Calculations on Li<sub>3</sub>Co<sub>2</sub>Fe<sub>2</sub>O<sub>8</sub> (C2/m, #12) with r²SCAN+U yield a net spin moment of 0.20 μB/atom.